Crystal	Symmetry	Functional	Highest zone-centre vibration of the computed cell [cm⁻¹]
Bi2SO6	Ccce	r2SCAN	1125